{"formula": "ordered Hf0.5Zr0.5O2", "sg": "Pc", "case": "antimony on the hafnium site, polar orthorhombic phase, Hf and Zr in alternate (001) planes, charge 0, spin 1/2, about C1 symmetry, nucleus: Sb with 6 O at 2.02 to 2.33 Å, part of the defect and with the most spin", "xc": "DD-PBE0 on HSE06 geometries", "remark": "this charge is never the stable one; the isotropic part lacks core polarization", "isotropic part of the ¹²¹Sb hyperfine tensor [MHz]": 15732, "axial hyperfine parameter b of ¹²¹Sb (A∥ = A_iso + 2b) [MHz]": 82.0}